Calculations on Sc_In in InAlP2 (indium aluminum phosphide) in P-4m2, tetragonal with HSE06 yield a sole stable charge state of 0.00 e.